Calculated properties

formula & system & theory & remark & isotropic ⁶⁷Zn hyperfine coupling a [MHz] & axial ⁶⁷Zn hyperfine coupling b (A∥ = a + 2b) [MHz] \\
\hline
wurtzite ZnO & S dopant on an O site complexed with the Zn vacancy, charge -1, spin 1/2, about Cs symmetry, nucleus: Zn with 3 O at 1.94 to 1.96 Å and 1 S at 2.31 Å, 2.31 Å from the atom with the most spin & DD-PBE0 on HSE06 geometries & this charge is never the stable one; the isotropic part lacks core polarization & -6.41 & 2.33 \\